Simulation summary

Task: estimate the hybrid DFT (HSE06) result for a film, in (010) orientation, of SnCd$_2$O$_4$ (roughly 10 Å in thickness, outermost Cd sites occupied by Zn).
Answer: electron affinity χ 5.3 eV

Q: What does hybrid DFT (HSE06) give for a freestanding sheet of Sb$_3$GaSeS$_3$Te$_2$ (remark: doubtful)?
A: The electron affinity χ is 4.3 eV.

Task: estimate the DFT (PBEsol) result for a (100)-oriented TiSiO$_4$ surface [Pmn2$_1$, No. 31] (t$_{film}$ = 7.0 Å).
Answer: electron affinity χ 4.3 eV

Task: estimate the DFT (PBE) result for a (110)-oriented ZrHfO$_4$ surface [I4$_1$/a, No. 88] (t$_{film}$ = 5.3 Å).
Answer: electron affinity χ 2.7 eV

Task: estimate the hybrid DFT (HSE06) result for a (11$\bar{2}$0)-oriented InScYN$_3$ surface [P3m1, No. 156] (t$_{film}$ = 5.0 Å).
Answer: electron affinity χ 2.8 eV

Task: estimate the DFT (PBE) result for a (100)-oriented orthorhombic LuLaO$_3$ surface (t$_{film}$ = 6.0 Å).
Answer: electron affinity χ 2.2 eV

Q: What does PBE+U give for a (001)-oriented SnZnO$_3$ surface [C2/m, No. 12] (t$_{film}$ = 17.6 Å)?
A: The electron affinity χ is 6.2 eV.

Task: estimate the DFT (PBEsol) result for the (001) surface of LiI [Fm-3m] (14.8 Å film).
Answer: electron affinity χ 1.7 eV
Experimentally, LiI (Fm-3m) has an electron affinity of 1.4 eV.

Q: What does rVV10 give for a (010)-oriented PtNa$_2$O$_2$ surface [Immm, No. 71] (t$_{film}$ = 4.6 Å)?
A: The electron affinity χ is 2.7 eV.

Task: estimate the DFT-LDA result for a (11$\bar{2}$0)-oriented CuPt-ordered AlGaAs$_2$ surface [R3m, No. 160] (t$_{film}$ = 6.0 Å).
Answer: electron affinity χ 5.0 eV

Q: What does DFT (r2SCAN) give for a (100)-oriented α-KHF$_2$ surface [I4/mcm, No. 140] (t$_{film}$ = 11.2 Å)?
A: The electron affinity χ is 0.9 eV.

Q: What does DFT-LDA give for a (11$\bar{2}$0)-oriented AlZnScO$_4$ surface [R3m, No. 160] (t$_{film}$ = 4.8 Å)?
A: The electron affinity χ is 3.1 eV.

Task: estimate the DFT (r2SCAN) result for the (11-20) surface of In5P3Sb2 [R3m] (4.3 Å film).
Answer: electron affinity χ 3.6 eV

Q: What does WC give for a (100)-oriented GaIn$_2$P$_3$ surface [I$\bar{4}$m2, No. 119] (t$_{film}$ = 4.0 Å)?
A: The electron affinity χ is 3.7 eV.

Q: What does rSCAN give for a (100)-oriented Al$_3$Ga$_2$As$_5$ surface [I$\bar{4}$m2, No. 119] (t$_{film}$ = 4.1 Å)?
A: The electron affinity χ is 3.7 eV.

Q: What does HSE06@PBE give for a sheet of GaS?
A: The electron affinity χ is 3.5 eV.